Computed values

## Ba2MoO3F4 in #9
DFT (r2SCAN) results
hole mass (along c): 4.9 m_e
hole mass (normal to the bc plane): 37 m_e

## Ru2GaGe in #123
DFT (r2SCAN) results
plasma frequency: 6.96 eV
rms Fermi velocity: 7.04 ×10⁵ m/s
resistivity times mean free path: 8.96 ×10⁻¹⁶ Ω m²
lowest plasma frequency: 6.65 eV
highest plasma frequency: 7.11 eV
resistivity times mean free path along best axis: 8.74 ×10⁻¹⁶ Ω m²

## LiSr6Ru2O12 in #12
DFT (r2SCAN) results
quadrupole coupling size (Ru): 10.6 MHz
highest NQR line (Ru): 3.17 MHz

## NiAs-type titanium monoselenide
DFT (r2SCAN) results
interband ε2 (0.5 eV): 40
interband ε2 (0.75 eV): 32
interband ε2 (1 eV): 29
interband ε2 (1.25 eV): 25
interband ε2 (1.5 eV): 17
interband ε2 (2 eV): 11

## La2Ti2O7 in P21
r²SCAN shifted to the HSE06 gap results
refractive index at long wavelengths: 2.18
electronic permittivity: 4.75
refractive index at 589 nm: 2.24
birefringence at long wavelengths: 0.055
birefringence at 589 nm: 0.060
Abbe number: 28

## C7H5CaNO5 in #14
r²SCAN+rVV10 results
nearest neighbours (O–H): 0.98 Å
nearest neighbours (C–H): 1.08 Å
nearest neighbours (C–O): 1.24 Å
nearest neighbours (C–N): 1.33 Å
nearest neighbours (C–C): 1.39 Å
nearest neighbours (Ca–O): 2.30 Å

## C11H9N3O4 in #11
r²SCAN+rVV10 results
shear modulus: 9.4 GPa
Young's modulus: 24.9 GPa
Poisson ratio: 0.33
density: 1.64 g/cm³
hydrostatic bulk modulus: 17.4 GPa
universal anisotropy index: 34

## YMg2Ti3S8 in #166
r²SCAN shifted to the HSE06 gap results
refractive index at long wavelengths: 2.68
electronic permittivity: 7.17
birefringence at long wavelengths: 0.380
birefringence at 589 nm: 0.660
onset of direct absorption at 1 per μm: 1.90 eV
calculated onset above band gap: 0.25 eV